Computed values

Formula & System & Functional & Remark & Piezoelectric charge coefficient (d33) [pm/V] & Piezoelectric charge coefficient (d31) [pm/V] & Piezoelectric charge coefficient (d32) [pm/V] & Piezoelectric charge coefficient (d15) [pm/V] & Piezoelectric charge coefficient (d24) [pm/V] & Piezoelectric strain coefficient d33,f of a laterally clamped film, along c [pm/V] \\
\hline
Mn-doped polar orthorhombic ZrO2 (Pca2₁) with Mn on 3.12% of cation sites and charge-compensating vacancies on 1.56% of O sites & stress-free, one Zr31MnO63 SQS, monodomain, 1 = long axis, 3 = polarization direction with fluorite as the nonpolar reference & r2SCAN & not checked against measurements & -1.5 & -3.5 & -3.2 & -3.6 & 8.8 & -3.48 \\